Simulation summary

We ran HSE06 on ordered Al0.5InGa0.5O3 [P-6m2] and found that its calculated largest energy gap near the Fermi level is 3.240 eV and its calculated E_LUMO − E_HOMO is 3.240 eV.
When the (100) surface of Ga4AlAs5 [Imm2] (8.1 Å film) is calculated with r2SCAN, the calculated band-gap energy is 1.36 eV. In the lab, Al0.2Ga0.8As (alloy, F-43m) shows a band gap of 1.7 eV (film, host layers of quantum well solar cell).